Computed values

| Compound | System | Method | Remark | Result |
|---|---|---|---|---|
| aqueous Si–N bond breaking in SiH(OH)₂–NHSiH₃ (model cluster for silicon nitride) by the HO₂⁻ ion without breaking its O–O bond | 3 further explicit waters, etchant at 1 mol/L, associative path | LC-ωPBE-D3(BJ)/SMD//B3LYP-D4 | this method missed its lab check; ωB97M-V's Si-N barriers are far below those from measured etch rates | activation free energy at 25 °C (largest rise from the reactants or any earlier minimum) 34.7 kJ/mol; per-bond log10 TST rate (rate in s⁻¹) for 1 M etchant at T = 25 °C 6.7 |
| H₃PO₄-mediated Sn–O bond scission in the SnO₂ model cluster SnF₃-OSn(OH)₃ in water | 3 further explicit waters, etchant at 1 mol/L, a path on which the metal first binds the new group | LC-ωPBE-D3(BJ)/SMD//B3LYP-D4 | this method missed its lab check; rough, as its top isn't a saddle; the metal has fewer neighbors than in many solids, so may react far more easily than its film; the metal may hold too few waters; ωB97M-V's barriers on metals are below measured ones; forms with a further bridge, which can be much lower, were left out | activation free energy at 25 °C (largest rise from the reactants or any earlier minimum) 71.3 kJ/mol; per-bond log10 TST rate (rate in s⁻¹) for 1 M etchant at T = 25 °C 0.3 |
| acid hydrolysis of the Si–Ge bond in the SiGe cluster model Si(GeH₃)₂(OH)-GeH₃ by aqueous H₃O⁺ | 3 further explicit waters, etchant at 1 mol/L, an alternative to the lowest path found, associative path | ωB97M-V/C-PCM//B3LYP-D4 | this method missed its lab check; probably too high, as the hydronium must stay beside the bond; ωB97M-V's barriers for Ge and SiGe are far above those from measured etch rates | activation free energy at 25 °C (largest rise from the reactants or any earlier minimum) 163.0 kJ/mol |
| HF-mediated Al–As bond scission in the AlAs model cluster Al(OH)₂(H₂O)-AsH₂ in water | 3 further explicit waters, etchant at 1 mol/L, an alternative to the lowest path found, direct path with no adduct | ωB97M-V/C-PCM//B3LYP-D4 | this method missed its lab check; the metal has fewer neighbors than in many solids, so may react far more easily than its film; the metal may hold too few waters; ωB97M-V's barriers on metals are below measured ones | activation free energy at 25 °C (largest rise from the reactants or any earlier minimum) 58.7 kJ/mol |
| Si–N bond-breaking reaction of Si(OH)₃-NHSi(OH)₃ (a cluster representing silicon nitride) with F⁻ and NH₄⁺ in water | 3 further explicit waters, etchant at 1 mol/L, its parts already together, associative path | LC-ωPBE-D3(BJ)/SMD//B3LYP-D4 | this method missed its lab check; ωB97M-V's Si-N barriers are far below those from measured etch rates | activation free energy at 25 °C (largest rise from the reactants or any earlier minimum) 39.0 kJ/mol; log10 of the per-bond transition state theory rate in s⁻¹ at 25 °C with 1 M preformed etchant complex 6.0 |
| hydrolysis of the Si-Si bond in SiH(SiH₃)₂-SiH₃ (a cluster model of silicon) in aqueous solution | no further explicit waters, etchant at 1 mol/L, direct path with no adduct | LC-ωPBE-D3(BJ)/SMD//B3LYP-D4 | this method missed its lab check | activation free energy at 25 °C (largest rise from the reactants or any earlier minimum) 196.9 kJ/mol; log10 of the Eyring rate constant per bond (s⁻¹) in pure water at 25 °C -21.7 |
| the aqueous cleavage of the Si-N bond of Si(NH2)2(OH)-NHSiH3 (a cluster model of silicon nitride) by HF | 2 further explicit waters, etchant at 1 mol/L, associative path | ωB97M-V/SMD//B3LYP-D4 | this method missed its lab check; probably overstates the barrier, as another protonated group would leave first; a deeper minimum may come first, from which it would be higher; ωB97M-V's Si-N barriers are far below those from measured etch rates | activation free energy at 25 °C (largest rise from the reactants or any earlier minimum) 49.7 kJ/mol; per-bond log10 TST rate (rate in s⁻¹) for 1 M etchant at T = 25 °C 4.1 |
| breaking of the Ge-Si bond in a cluster model of SiGe, GeH(SiH₃)(OH)-SiH₃, by HF with H₃O⁺ participation in the aqueous phase | 3 further explicit waters, etchant at 1 mol/L, its parts already together, direct path with no adduct | r2SCAN-D4/SMD//B3LYP-D4 | this method missed its lab check; ωB97M-V's barriers for Ge and SiGe are far above those from measured etch rates | activation free energy at 25 °C (largest rise from the reactants or any earlier minimum) 152.3 kJ/mol; log10 of the per-bond transition state theory rate in s⁻¹ at 25 °C with 1 M preformed etchant complex -13.9 |
| HF-mediated Mo–O bond scission in the MoO₃ model cluster MoO₂(OH)-OMoO₂OH in water | 2 further explicit waters, etchant at 1 mol/L, a path on which the metal first binds the new group | r2SCAN-D4/SMD//B3LYP-D4 | this method missed its lab check; the metal has fewer neighbors than in many solids, so may react far more easily than its film; the metal may hold too few waters; ωB97M-V's barriers on metals are below measured ones; forms with a further bridge, which can be much lower, were left out | activation free energy at 25 °C (largest rise from the reactants or any earlier minimum) 40.8 kJ/mol; per-bond log10 TST rate (rate in s⁻¹) for 1 M etchant at T = 25 °C 5.6 |
| cleavage of the SiH(OH)-Si back bond (the Si-Si bond) by aqueous HF₂⁻ and NH₄⁺ on an edge of a ten-atom Si cluster capped with H, representing a Si(100) face | 3 further explicit waters, etchant at 1 mol/L, its parts already together, associative path | ωB97M-V/C-PCM//B3LYP-D4 | this method missed its lab check | activation free energy at 25 °C (largest rise from the reactants or any earlier minimum) 65.5 kJ/mol; log10 of the per-bond transition state theory rate in s⁻¹ at 25 °C with 1 M preformed etchant complex 1.3 |
| Si nitride Si-N bond cleavage by H₂F₃⁻ (Si(NHSiH₃)(NH₂)₂-NHSiH₃ cluster, aqueous phase) | 3 further explicit waters, etchant at 1 mol/L, associative path | ωB97M-V/SMD//B3LYP-D4 | this method missed its lab check; probably overstates the barrier, as another protonated group would leave first; ωB97M-V's Si-N barriers are far below those from measured etch rates | activation free energy at 25 °C (largest rise from the reactants or any earlier minimum) 42.0 kJ/mol; per-bond log10 TST rate (rate in s⁻¹) for 1 M etchant at T = 25 °C 5.4 |
| B–O bond cleavage in B(OH)₂-OSi(OH)₃ (a borosilicate glass cluster model) by HF₂⁻ in aqueous solution | no further explicit waters, etchant at 1 mol/L, associative path | DLPNO-CCSD(T)/CBS//B3LYP-D4 plus ωB97M-V/SMD solvation | this method missed its lab check; with so few waters the barrier may be far off | activation free energy at 25 °C (largest rise from the reactants or any earlier minimum) 59.4 kJ/mol; per-bond log10 TST rate (rate in s⁻¹) for 1 M etchant at T = 25 °C 2.4 |